bare CoSi2(111) slab whose topmost trilayer is Si–Co–Si, C atom (bonded to 3 C and Pt) of intact adsorbed Pt(MeCp)Me3, adsorbed at a surface density of 0.91 × 10¹⁴ per cm²
functional: PBEsol ΔSCF on r2SCAN+rVV10 geometries
remark: its lab check passed, but had no case like this
C 1s XPS peak position on a Fermi-referenced binding-energy scale calibrated with one measured line: 285.19 eV

TiN(111):NH (one NH in each N site of the next layer to grow), HfCl4 adsorbed, lateral cell area: 0.93 nm²
functional: RPBE//r2SCAN+rVV10
remark: not checked against measurements
adsorption energy of the intact molecule, negative when bound: 0.37 eV